{"compound": "bare buckled-dimer Si(100)-p(2×2) vs a-HfO2 (6.7 OH/nm²)", "system": "initial uptake of B2H6 with no inhibitor, precursor gas at 10 Pa", "method": "transition-state theory on rev-vdW-DF2//r2SCAN+rVV10 (no better than guessing on published processes)", "remark": "this method missed its lab check on sticking probabilities; first steps on ideal surfaces, not a film's selectivity; one patch of a glass that a learned potential made; the limits are for a further step that takes 1 s or no time; this approach missed its lab check on selectivity; uptake on HfO2 may be too low; uptake on bare Si may be too low", "lower-limit uptake-rate ratio of bare silicon to HfO2 at 400 °C (log10 scale)": 0.9, "lower-limit uptake-rate ratio of bare silicon to HfO2 at 500 °C (log10 scale)": -0.7, "lower-limit uptake-rate ratio of bare silicon to HfO2 at 600 °C (log10 scale)": -1.9, "upper limit on the base-10 logarithm of the ratio of precursor uptake rates on bare silicon versus HfO2 at 400 °C": 4.2, "upper limit on the base-10 logarithm of the ratio of precursor uptake rates on bare silicon versus HfO2 at 500 °C": 3.8, "upper limit on the base-10 logarithm of the ratio of precursor uptake rates on bare silicon versus HfO2 at 600 °C": 3.5}